According to r2SCAN+D4, P4O9 (Cc) has a calculated direct band gap of 6.12 eV. According to DFT-HSE06, triclinic CuB3Se5 (P1) has a calculated direct band gap of 2.90 eV.